{"compound": "Y2AuO2", "space_group": "I4/mmm, No. 139", "method": "DFT-LDA", "density of states within about 0.2 eV of the Fermi energy [states/eV per atom]": 0.185}
{"compound": "InGeTe2", "space_group": "R-3m, No. 166", "system": "-1.5% biaxial strain parallel to (0001)", "method": "GGA-PBEsol", "density of states within about 0.2 eV of the Fermi energy [states/eV per atom]": 0.395, "Fermi velocity averaged over the Fermi surface [10⁵ m/s]": 7.546, "polarization-averaged intraband plasma energy [eV]": 5.279, "basal-plane Drude plasma energy ħω_p [eV]": 5.275, "Drude plasma energy ħω_p along the c axis [eV]": 5.285, "orientationally averaged ρλ figure of merit [10⁻¹⁶ Ω m²]": 15.66}
{"compound": "VTa2N3", "space_group": "R32, No. 155", "method": "LDA (VWN)", "density of states within about 0.2 eV of the Fermi energy [states/eV per atom]": 0.067}
{"compound": "Ru2CoAl3", "space_group": "P4/mmm, No. 123", "method": "GGA-PBEsol", "density of states within about 0.2 eV of the Fermi energy [states/eV per atom]": 0.673, "shear modulus (VRH average) [GPa]": 113.9, "polycrystalline Young's modulus (Hill) [GPa]": 289.1, "c11 [GPa]": 318.9, "c12 [GPa]": 148.3, "c13 [GPa]": 150.4}